Simulation summary

crystal & space group & theory & formation energy [eV per atom] \\
\hline
Na$_2$W$_2$Mo$_2$O$_{13}$ & Fmm2, No. 42 & r²SCAN & -2.19 \\
Cs$_2$AgBiF$_6$ & Fm-3m, No. 225 & HSE & -2.36 \\
CaEuH$_2$Se & P3m1, No. 156 & r2SCAN+rVV10 & -1.30 \\
Cs$_2$PtP$_2$ & Cmcm, No. 63 & r²SCAN & -0.69 \\
ScCoGaAl$_4$ & P4/mmm, No. 123 & r²SCAN & -0.49 \\
CoRh$_2$Zn & P4/mmm, No. 123 & r²SCAN & -0.22 \\
Cs$_2$MnBr$_5$ & P4/mmm, No. 123 & r²SCAN & -1.56 \\
Ca$_2$C$_3$ & Cmce, No. 64 & r²SCAN & -0.28 \\
NaMn2F6 & P-31c & GGA-PBE & -2.48 \\
K2Ra2V3F12 & I4/mmm & r2SCAN+rVV10 & -3.45 \\
Re2BeSi3 & I4/mmm & r²SCAN & -0.40 \\
NaPt$_2$PbSb & P4/nmm, No. 129 & r²SCAN & -0.37 \\